First-principles data

Rb3PS4 (space group No. 62) by r²SCAN+rVV10 => density 2.97 g/cc, E_hull (compound itself excluded from the hull) -83 meV atom⁻¹, cohesive energy per atom 3.50 eV/atom
MgCd3(CO3)4 (space group No. 148) by r²SCAN+rVV10 => shear modulus of elasticity 44 GPa, Young's modulus (Y) 118 GPa
ZnMnSiO4 (space group No. 148) by r²SCAN+U => density 3.89 g/cc, E_hull (compound itself excluded from the hull) 10 meV atom⁻¹
fcc Li by r2SCAN => density 0.55 g/cc, E_hull (compound itself excluded from the hull) -1 meV atom⁻¹, cohesive energy per atom 1.58 eV/atom, N(E_F) 0.47 per eV per atom [experiment: density = 0.5445 g/cm³ (ccp, 78 K); Li (Im-3m): cohesive energy = 38.1 kcal/mol (298 K)]
CaTi2F10 (space group No. 12), (10-2) surface by r2SCAN => γ_surf 0.22 J/m2
Co2Ni5 (space group C2/c), (51-1) surface by r²SCAN+rVV10 => γ_surf 2.71 J/m2
PbSn3 (space group No. 115), (001) surface by r2SCAN => work function φ 4.45 eV
CaTi2N3 (space group P-3m1) by r2SCAN => shear modulus of elasticity 166 GPa, Young's modulus (Y) 398 GPa
Mg2HgZnSe4 (space group No. 121) by HSE06 => computed VBM–CBM gap 2.14 eV
LiSrYS3 (space group No. 62) by G0W0 with spin-orbit coupling => computed VBM–CBM gap 3.64 eV
CaNi4B4 (space group No. 86) by r2SCAN => incompressibility 187 GPa
ScSnO (space group No. 129) by PBEsol => shear modulus of elasticity 34 GPa, Young's modulus (Y) 89 GPa
Ba3AlAs3 (space group No. 64) by the study of doping limits (r²SCAN+rVV10, against HSE06's band edges) => n-type pinning energy below the CBM -0.23 eV, VBM-referenced Fermi energy at the hole-doping limit -0.14 eV
SnIBr (space group No. 62) by r²SCAN+rVV10 => magnetization M 0.00 μB/atom
AgCuZnSnTe4 (space group No. 82) by HSE06 => computed lowest direct bandgap 0.43 eV
HfCuGe (space group P-62m), (11-21) surface by r2SCAN => γ_surf 1.43 J/m2
VCu3Si8P12 (space group No. 1) by r2SCAN => incompressibility 101 GPa
NaCu2O2 (space group Pnma), (001) surface by RPBE (remark: relaxed again to a volume 12% larger than its try's) => DFT-RPBE adsorption energy E_ads of H 0.15 eV, *CH3 adsorption energy ΔE from RPBE 1.51 eV, RPBE-calculated ΔE_ads(H) − ΔE_ads(CH3) -1.35 eV
Nd2Pd21As6 (space group No. 225) by r2SCAN (remark: 4f moments left out) => magnetization M 0.00 μB/atom
BiTaO4 (space group No. 60), (010) surface by band alignment in G0W0 (on r²SCAN's bands) => IP (G0W0) 6.86 eV, E_vac − E_CBM (G_0W_0) 2.36 eV
Ga8Si7CO28 (space group No. 1) by r2SCAN => E_f -2.42 eV/atom
Heusler Ni2VAl by r2SCAN => mean energy for a set of vacant lattice sites 0.95 eV
CrZr31N32 (space group Pm-3m), no spin by r2SCAN => density 7.22 g/cc, cohesive energy per atom 7.08 eV/atom, N(E_F) 0.332 per eV per atom
NaInO2 (space group No. 166), (10-14) surface by r2SCAN => γ_surf 0.79 J/m2